| compound | symmetry | case | method | remark | result |
|---|---|---|---|---|---|
| otherwise H-passivated Si(001)-(2×1) surface | - | band of the antisymmetric Si-H stretch of SiH3 bonded to Si (2 modes per cell) at the reacting site after the step SiH3Cl(g) → SiH3* + Cl* (at the two atoms of one dimer (bare Si and bare Si)), 2.4 nm² surface cell | PBEsol | the product may have lower forms | average length of the bonds undergoing the stretching vibration 1.499 angstrom |
| wurtzite ZnO | - | Pd replacing Zn, q = +1, S = 3/2, without phonon–carrier scattering, n_def = 1×10²⁰ cm⁻³ | r2SCAN + T-matrix and Boltzmann transport | this method missed its lab check on dopants that give free carriers; leaves out scattering by the defect's spin or reorientation; the longest shear waves are probably too slow | average phonon-defect relaxation rate 1/τ at 0.5 THz, mass mismatch only 0.0050 ns⁻¹; average phonon-defect relaxation rate 1/τ at 1 THz, mass mismatch only 0.083 ns⁻¹ |
| first transition state in the aqueous cleavage of the Si-O bond of SiF-O at a corner of the cube Si8O12, whose other corners bear H (a cluster model of SiO2) by acid hydrolysis with H3O⁺ | - | 3 further explicit waters, etchant at 1 mol/L, associative path; at this point: Si-O forms | ωB97M-V/SMD//B3LYP-D4 | - | Wiberg bond index of the Si–O bond to the leaving group 0.61; IAO-derived charge of the silicon center 1.96 e; q_IAO(leaving O) -0.99 e; bond order (Wiberg) of the nascent Si–O bond 0.23 |
| borophosphosilicate glass with three B and two P to 14 Si (modelled as Si28B6P4O75) | - | reaction Si-O + HBr → Si-Br + H-O of one molecule with one Si-O bond, at one 1.62 Å bond picked as typical, with the attacked Si bonded to 4 O, and the leaving O to 2 Si at an angle of 142° to the bond | transition-state theory on r2SCAN+rVV10 | not checked against measurements; the glass is a bond-switching model; may be several orders of magnitude too high; rough, as the saddle's unstable mode wasn't resolved; the attacked bond doesn't fully break; no tunnelling or back reaction | log10 rate coefficient (s⁻¹, molecule already at the bond, 25 °C) -25.0; decadic logarithm of the rate in s⁻¹, normalised per bond, with the dissolved molecules in equilibrium with 1 bar of gas at 25 °C -25.1 |
| rutile GeO2 | No. 136 | defect pair of an O-site vacancy and N replacing O, charge 0, spin 1/2, about C2v symmetry, nucleus: O with 3 Ge at 1.87 to 1.93 Å, 3.99 Å from the atom with the most spin, mean of 4 alike | HSE06 | this charge is never the stable one | smallest-magnitude principal value of the ¹⁷O hyperfine tensor -21.3 MHz; intermediate-magnitude principal value of the ¹⁷O hyperfine tensor -21.5 MHz; ¹⁷O principal hyperfine coupling constant (largest in magnitude) -27.1 MHz; A_iso^core(¹⁷O) 0.94 MHz |
| bond-breaking step HCOOH* → HCOO* + hydrogen adatom on molybdenum (321) with a preadsorbed N(CH3)2 density of 3.6 nm⁻² | - | supercell area of 1.11 nm² | optB88-vdW//rev-vdW-DF2 | not checked against measurements | Δ_rE for separately adsorbed species -1.42 eV |
| CH3NCH2 adsorbate on Si-terminated Mo3Si(110) bearing 14.8 N atoms nm⁻² | - | supercell area of 1.35 nm² | rev-vdW-DF2 | the surface itself rearranges; the layer rearranges into a lower form than its reference; the layer has a lower arrangement that the search missed; may include a further rebuilding of the surface | shortest interfacial C–Si bond, adsorbate C to surface Si 1.91 angstrom; shortest interfacial N–Si bond, adsorbate N to surface Si 1.71 angstrom; longest carbon-hydrogen bond length in the adsorbate 1.11 angstrom; longest carbon-nitrogen bond length in the adsorbate 1.47 angstrom |
| S-doped AlAs (F-43m, 6.25% of As sites substituted, 1.4×10²¹ cm⁻³) | - | periodic dopants in the neutral charge state, lattice vectors of the r2SCAN-relaxed undoped host, spin-orbit effects omitted | r2SCAN | not checked against measurements | E_F − E_C (undoped host with the same number of electrons in jellium) 0.490 eV |
| gaseous Mo(NCMe) | - | name: (acetonitrile)molybdenum | CCSD(T)//ωB97X-D3(BJ) | not checked against measurements; a ground state's spin is unsure; the ion may have a lower form | AEA 0.72 eV |
| migration of the complex of substitutional Zn and a vacancy on Ru sites along the Σ3 (112) symmetric tilt grain boundary about [1-10] in CsCl-structured RuAl | - | - | r2SCAN | not checked against measurements; a path might leave an antisite behind | migration barrier E_m, [11-1] direction 3.15 eV; lowest-direction migration energy relative to bulk 0.14 eV; migration barrier in the easiest direction minus the bulk's, plus the segregation energy -0.51 eV |
| reaction Cu(P(CH3)3)(Cp)* → Cu(Cp)* + P(CH3)3* on Al-terminated θ-CuAl2(001) precovered with 6.0 C2H5 per nm² | - | supercell area of 1.83 nm² | harmonic transition-state theory on optB88-vdW//rev-vdW-DF2 | the same calculation in rev-vdW-DF2 missed its lab check on clean surfaces' barriers; the surface itself rearranges; it may split as it lands; the layer rearranges into a higher form than its reference, and a lower one may exist; the search may have missed a lower arrangement of the layer; getting through the layer probably has a higher barrier; may be too fast, as any rise to the separated fragments isn't counted | log10 of the forward rate constant in s⁻¹ at 200 °C -7.2; log10 of the forward rate constant in s⁻¹ at 300 °C -4.0; log10 of the forward rate constant in s⁻¹ at 400 °C -1.7 |
| wurtzite ZnO:Na (8.33% of cation sites) with compensating O vacancies (4.17% of O sites) | - | no applied stress, one SQS realization with cell contents Zn44Na4O46, uniformly poled (one domain) | PBEsol | the same calculation in r2SCAN+rVV10 missed its lab check; the gap is narrow, which makes responses unsure | piezoelectric coefficient d33 12.8 pm/V; piezoelectric coefficient d31 -6.4 pm/V; piezoelectric coefficient d15 -15.0 pm/V; effective piezoelectric coefficient d33,f of a clamped film along c 6.54 pm/V |
| ZrHfO4 | No. 7 | defect pair of the H interstitial and Al replacing Zr, polar orthorhombic phase, Hf and Zr in alternate (001) planes, charge -1, spin 1/2, about C1 symmetry, nucleus: Al with 6 O at 1.88 to 2.04 Å, part of the defect, 3.91 Å from the atom with the most spin | r2SCAN on HSE06 geometries | this charge is never the stable one | aluminum-27 nuclear quadrupole coupling eQV_zz/h 3.04 MHz; N↑ − N↓ in the atom's Voronoi cell 0.000 electrons |
| corundum (Al2O3) | - | Ta interstitial, ground-state structure at each charge state q | DD-r2SCAN | the same atoms are lower as another defect; a doubtful state; not checked against measurements | relaxation volume ΔV_rel of the +4 charge state, Fermi energy at the valence band edge 24.7 Å³; defect relaxation volume in charge state +4 at E_F = E_CBM 56.9 Å³ |
| triclinic Ge4SeS3 | No. 2 | Mg interstitial, ordered alloy | r2SCAN+rVV10 | the guest may have taken a host atom's site | Bader charge of the Mg atom in charge state 0 1.63 e |
| LaAlO3 in the amorphous state | - | reaction Al-O + NH3 → Al-NH2 + H-O of one molecule with one Al-O bond, one site chosen for a low-lying TS, bond length 1.78 Å, attacked Al neighbors: 4 O, leaving O neighbors: 2 Al + 2 La, angles to the bond: 99°, 109°, 136° | r2SCAN on r2SCAN+rVV10 geometries | barely checked against measurements; a learned potential made the glass; other bonds change too; probably about 0.2 eV too low, to judge by coupled cluster on molecules; the search is unsure in glasses with a metal; includes a lasting rearrangement of the glass | energy of the activated complex relative to the free gas and the bare glass 0.77 eV |
| cubic HfC | No. 225 | Ta diffusing by the vacancy mechanism, Hf-site species + V_Hf pair, chemical-potential range cut off by elemental precipitation or spontaneous vacancies, stability against other compounds not imposed | optB86b-vdW on r2SCAN geometries | the same calculation in r2SCAN missed its lab check; diffusion in real samples may be far faster | Q with thermal equilibrium vacancies (Hf-rich limit) 14.50 eV; Q with thermal equilibrium vacancies (C-rich limit) 13.08 eV |
| C at the Σ3 (112) symmetric tilt boundary with a [1-10] tilt axis in fcc iridium | - | interstitial site, solute coverage 1.38 atoms/nm² | r2SCAN | - | minimum C–Ir separation 2.03 angstrom; net atomic charge of the C solute from Bader analysis -0.57 e; increase in normal expansion over the pure, solute-free grain boundary 0.04 angstrom |
| amorphous indium zinc oxide with an atomic In:Zn ratio of 2:1 | - | Zn atom (bonded to 4 O at 1.93 to 2.07 Å), pristine structure from quench run 3 | r2SCAN | such values missed their lab check; a learned potential made the glass | ⁶⁷Zn quadrupolar coupling constant C_Q 26.3 MHz; quadrupolar asymmetry parameter η_Q 0.06 |
| the reaction SiH4* → SiH3* + H* on Si-terminated CoSi2(111) precovered with 5.4 Co per nm² | - | 1.12 nm² cell | r2SCAN+rVV10//rev-vdW-DF2 | not checked against measurements; may include the slab's own magnetism; an adsorbed state may be short-lived; it may split as it lands | Δ_rE for separately adsorbed species -1.39 eV |
| OSG (SiCOH) with one methyl group per Si atom (modeled as Si22C22O33H66) | - | reaction Si-CH3 + CH3OH → Si-OCH3 + CH4 of one molecule with one Si-CH3 bond, averaged over 3 representative bonds | r2SCAN on r2SCAN+rVV10 geometries | the same calculation in r2SCAN+rVV10 missed its lab check on reaction energies; the glass is a bond-switching model | E(reacted glass) + E(gas-phase by-product) − E(pristine glass) − E(gas-phase reactant) -1.19 eV |
| m-HfO2 (001) slab in vacuum (P21/c, 6 cation layers) | - | 2×1 cell, bare, 1 Ta on Hf sites and 1 N on O sites per 53 Å² cell, dopants in the middle layers | LDA on r2SCAN+rVV10 geometries | not checked against measurements | incorporation energy of Ta from monoclinic TaON, with monoclinic HfO2 as by-product 0.572 eV per Ta; unsigned change in vacuum-level step relative to the undoped film 0.20 eV |
| monoclinic HfO2 | No. 14 | defect pair of an O-site vacancy and La replacing Hf, charge -1, on the O site with 3 Hf at 2.04 to 2.14 Å, atom: Hf with 6 O at 2.08 to 2.34 Å, 2.0 Å from the defect | r2SCAN | the vacancy's electrons may be shared out unevenly | ground-state q_Bader(Hf) 2.05 e; defect-induced change in the Bader charge on hafnium -0.60 e |
| the gas-phase ligand exchange Al(CH3)2Cl + Al(N(CH3)2)3 → Al(N(CH3)2)(CH3)2 + Al(N(CH3)2)2Cl | - | - | collision theory for hard spheres 5 Å across | not checked against measurements; no saddle was found, and the real rate may be far lower; the pair may be trapped as a complex | log10 k_∞ at 100 °C (upper limit, k_∞ in cm³ molecule⁻¹ s⁻¹) -9.6; log10 k_∞ at 200 °C (upper limit, k_∞ in cm³ molecule⁻¹ s⁻¹) -9.5; log10 k_∞ at 300 °C (upper limit, k_∞ in cm³ molecule⁻¹ s⁻¹) -9.5; log10 k_∞ at 400 °C (upper limit, k_∞ in cm³ molecule⁻¹ s⁻¹) -9.5 |
| In2O3 in the amorphous state | - | O atom (bonded to 4 In at 2.07 to 2.41 Å), pristine structure from quench run 7 | HSE06 on r2SCAN geometries | such values missed their lab check; a learned potential made the glass | ¹⁷O QCC (C_Q) -3.30 MHz |
| a free-standing (001) film of 8 cation layers cut from polar orthorhombic (Pca21) ZrO2 | - | polar axis c, bare, faces named by its polarization as cut | r2SCAN+rVV10 | not checked against measurements; the film left that phase as it relaxed, and what it became depends on the search | mean bond length of oxygen with 4 cation neighbours on the negatively polarised face 2.25 angstrom; average partial charge (Bader) of O with cation coordination number 4 at the negative polar surface -1.38 e |
| Si0.5Ge0.5(100)-(2×1), with one H on each dimer atom | - | etch step (*Ge)(*Si)(*SiH)Ge(OH) + H2O(g) + H2O(g) → (*Ge)(*SiH)Ge(OH)2 + *SiH + H2O(g) (H2O breaking the Ge-Si back bond, with a second H2O as the proton's relay), at the Ge that starts bonded to O at 1.81, Si at 2.40, Si at 2.48 and Ge at 2.45 Å, whose 2.40 Å bond breaks, 1.22 nm² cell | r2SCAN+rVV10 | one random arrangement of the alloy | lower bound on the wavenumber of the unstable (imaginary) mode at the TS 1017 cm-1 |
| amorphous indium gallium oxide with an atomic In:Ga ratio of 2:1 | - | O atom (bonded to 2 In and 1 Ga; 3.19 Å from the defect) at an O vacancy (charge +2; the missing O was bonded to 1 In and 2 Ga; nearest metals Ga at 2.1 Å, Ga at 2.2 Å, In at 2.3 Å, Ga at 3.2 Å and In at 3.5 Å) | r2SCAN | such values missed their lab check; a learned potential made the glass | ¹⁷O QCC (C_Q) 4.46 MHz; quadrupolar asymmetry parameter η_Q 0.69 |
| Fe6 on S-deficient monolayer MoS2 (freestanding, one S vacancy per 16 top S sites) | - | no chemical reaction with the support | r2SCAN+rVV10 | this method missed its lab check; the flat form isn't level | E(heaped or upright) − E(flat-lying) -1.54 eV |
| aqueous species Ce(SO4)(OH)(H2O)7⁺ | - | tricapped trigonal prismatic, singlet, ligand bound by 1 sulfuryl O; ligand, in any protonation state: sulfate | ωB97M-V/SMD//B3LYP-D4 with no outer waters | - | HOMO energy -10.174 eV; energy of the lowest unoccupied molecular orbital (which may be diffuse) -1.946 eV; implicit solvation energy -571.0 kJ mol⁻¹; μ (center-of-mass origin) 28.56 D |
| hexagonal GaN | - | defect pair of the F interstitial and Al replacing Ga, charge 0, spin 1/2, about Cs symmetry, nucleus: Ga with 4 N at 1.96 to 1.97 Å, 2.56 Å from the atom with the most spin | r2SCAN on HSE06 geometries | this charge is never the stable one | ⁶⁹Ga quadrupolar coupling constant C_Q 4.15 MHz; N↑ − N↓ in the atom's Voronoi cell -0.001 electrons |
| the aqueous cleavage of the Si-O bond of Si(OH)3-OH by OH⁻ | - | 4 further explicit waters, etchant at 1 mol/L, associative path | ωB97M-V/C-PCM//B3LYP-D4 | this method missed its lab check | reactant-complex free energy at 25 °C, referenced to the free reactants -12.3 kJ mol⁻¹; first transition-state free energy referenced to the reactants at infinite separation (silicon–oxygen bond formation, 25 °C) 37.2 kJ mol⁻¹; ΔG(INT) vs. separated reactants (adduct, 25 °C) 9.6 kJ mol⁻¹; Gibbs free energy of TS2 (Si–O bond cleavage) relative to the separated reactants at 25 °C 36.0 kJ mol⁻¹; ΔG(separated reactants → product complex) at 25 °C -13.0 kJ mol⁻¹ |